Calculated properties

* Zn₂Ag₂CaBa [P3̄m1, no. 164]: PET-MAD-S 1.6 (machine-learned potential) compression modulus 40 GPa
* Zn₅CdS₄Te₂ [P3m1, no. 156]: SevenNet-0 (machine-learned potential) compression modulus 55 GPa
* MgLa₂O₂ [I4/mmm, no. 139]: hybrid DFT (HSE06) compression modulus 41 GPa
* BiSeI [C2/m]: HSE06+D3(BJ) compression modulus 26 GPa